Simulation summary

Task: estimate the DFT-r2SCAN result for Lu2O3 (P-3m1) (at 8 GPa).
Answer: static dielectric constant κ 16
Experiment gives Lu2O3 (Ia-3) at ambient pressure a static permittivity of 12.9 (polycrystal, 298 K).

Task: estimate the DFT-PBEsol result for AlCaO6SrTa (F-43m, No. 216) (remark: doubtful: two programs disagree under PBEsol).
Answer: static dielectric constant κ 113

Task: estimate the r2SCAN+D3(BJ) result for BrCl2K (P63/mmc, No. 194).
Answer: static dielectric constant κ 6

Q: What does r2SCAN+D3(BJ)-ATM give for Cs4BeP2 (R-3m)?
A: The static dielectric constant κ is 9.

Task: estimate the DFT-r2SCAN result for BeCd2S4Zn (P-42m, No. 111).
Answer: static dielectric constant κ 9

Task: estimate the DFT-r2SCAN result for MgSeTe2Zn2 (Imm2, No. 44) (+4.5% shear strain between [100] and [010]).
Answer: static dielectric constant κ 9

Task: estimate the DFT-r2SCAN result for chalcopyrite AgAlSe2 (I-42d) (-1% uniaxial strain along [001]).
Answer: static dielectric constant κ 8

Task: estimate the DFT-PBEsol result for ordered SnSe0.5S1.5 (R-3m, No. 166) (+1.2% biaxial strain in the (0001) plane) (remark: doubtful).
Answer: static dielectric constant κ 15